Formula  Symmetry  Case  Theory  Remark  Result
La12Y3In  P4/mmm  neutral La vacancy (site 1 of 5), 32-atom cell  r2SCAN  doubtful: the cells may differ in a second way, such as a distortion that only some of them made, so their differences needn't come from the stated change  N(E) within ~0.4 eV of EF 1.325 states/eV per atom
Hf2WAl3  R-3m  -  PBEsol  -  N(E) within ~0.4 eV of EF 0.631 states/eV per atom; G_Hill 98.30 GPa; polycrystalline Young's modulus (Hill) 242.4 GPa; elastic stiffness coefficient c11 268.8 GPa; elastic stiffness coefficient c12 85.50 GPa; elastic stiffness coefficient c13 91.57 GPa
PtPb3Bi  P42/mnm, no. 136  neutral missing Pb atom (4-fold site), cell size N_atoms = 40  HSE06  -  N(E) within ~0.4 eV of EF 0.387 states/eV per atom
Ta2Ti6Si5Ge3  Pm  -  HSE06  -  N(E) within ~0.4 eV of EF 0.405 states/eV per atom
Tl2Fe3S4  Ibam, no. 72  Zn on the Tl site, x_Zn = 25%  LDA  -  N(E) within ~0.4 eV of EF 0.751 states/eV per atom; net spin magnetization integrated over the cell 0.000 Bohr magnetons; maximum local spin moment 0.000 Bohr magnetons
Ti5Ru6Zn  C2/m, no. 12  -  PBEsol  -  N(E) within ~0.4 eV of EF 0.522 states/eV per atom
PtPd4Cu3  Pmma, no. 51  neutral Cu-on-Pt antisite, cell size N_atoms = 32  PBEsol  -  N(E) within ~0.4 eV of EF 0.900 states/eV per atom
Ti2Sn  P63/mmc, no. 194  -  LDA  doubtful: the average over energy may be far from the value at the Fermi level itself, and can even change the other way  N(E) within ~0.4 eV of EF 0.978 states/eV per atom